Within r2SCAN, boron carbide (Cm) is found to have a specific heat at 300 K of 0.949 J/(g K).

ScAl7N8 (Cm) was studied in r2SCAN, where its specific heat at 300 K equals 0.725 J/(g K).